Simulation summary

HSE06 predicts that an extra Cl atom at the dangling bond of a C atom bound to three Si atoms near the interface of SiO2 on the (0001) and (000-1) faces of 4H-SiC (0.9 Å deep in 4H-SiC, interface 2, C-face (000-1) 4H-SiC/SiO2) (remark: one site in one model; the site was built around H, so may be tight; a lower structure may be missing; not checked against measurements) has a passivation reaction energy referenced to Cl2 molecules, with the Fermi level at midgap of 4H-SiC (negative = exothermic) of 0.56 eV and a passivation reaction energy (negative if exothermic) from HCl, releasing 1/2 H2, Fermi level at mid-gap of 4H-SiC of 1.54 eV. HSE06 predicts that a trivalent germanium center (three Ge-Ge back bonds) plus added chlorine near the (001) Ge/HfO2 boundary (top interface HfO2/Ge(001), no. 1, 0.4 Å on the Ge side) (remark: one site in one model; the site was built around H, so may be tight; a lower structure may be missing; not checked against measurements) has a defect passivation energy with chemical potentials set by Cl2 molecules (Fermi energy at Ge midgap, negative if exothermic) of -0.31 eV and an energy of passivation by HCl with elimination of 1/2 H2 (E_F midway between the Ge VBM and CBM, negative if exothermic) of 0.67 eV. r2SCAN predicts that a Si dangling bond (backed by two N and one O) with added Cl near the interface of Si2N2O on Si(001) (3.5 Å into the amorphous Si2N2O from interface 1) (remark: one site in one model; the site was built around H, so may be tight; a lower structure may be missing; not checked against measurements) has a defect passivation energy with chemical potentials set by Cl2 molecules (Fermi energy at Si midgap, negative if exothermic) of -2.38 eV and an energy of passivation by HCl with elimination of 1/2 H2 (E_F midway between the Si VBM and CBM, negative if exothermic) of -1.41 eV. HISS gives an O vacancy with added Cl near the interface of amorphous SiO2 on β-Ga2O3(-201) (1.0 Å deep, β-Ga2O3 side of interface 1) (remark: one site in one model; not checked against measurements) a passivation reaction energy (negative if exothermic) exchanging atoms with Cl2 molecules (Fermi level at mid-gap of β-Ga2O3) of -1.17 eV and a passivation reaction energy (negative if exothermic) from HCl, releasing 1/2 H2 (Fermi level at mid-gap of β-Ga2O3) of -0.15 eV.